Simulation summary

[PET-OMat-S (machine-learned potential)] Mn₄VTi₃ in P4/mmm, #123: cell volume per atom = 12.9 Å3/atom
[MACE-MPA-0 (machine-learned potential)] ordered WSi₁.₅Ge₀.₅ in Amm2, #38: cell volume per atom = 13.9 Å3/atom
[PET-OMat-S (machine-learned potential)] La2ZnIrO6 in P21/c: cell volume per atom = 12.9 Å3/atom
[MACE-MPA-0 (machine-learned potential)] gadolinium ditelluride in P4/nmm, #129: cell volume per atom = 29.5 Å3/atom
[MS-B86bl] ScHfAs in Pmm2, #25: cell volume per atom = 19.4 Å3/atom
[Stillinger-Weber (force field)] Hg₂CdSe₃ in Cc, #9: cell volume per atom = 28.0 Å3/atom
[GGA-PBEsol] CuAgSb in I4/mmm, #139: cell volume per atom = 18.2 Å3/atom
[r²SCAN] Rh₅CoW₆ in P1, #1: cell volume per atom = 14.4 Å3/atom
[GGA-PBEsol] Ni₃FeP₂ in C2/c, #15 (remark: doubtful: it relaxed to a cell whose proportions differ from the given one's by over 8%): cell volume per atom = 11.0 Å3/atom
[GFN1-xTB (tight binding)] MoNbSe₄ in Pmma, #51: cell volume per atom = 18.9 Å3/atom
[HSE06+D3] HfP₂O₆ClF in P3m1, #156: cell volume per atom = 16.5 Å3/atom
[r2SCAN+D3(BJ)] bismuth selenobromide in P3m1, #156: cell volume per atom = 31.7 Å3/atom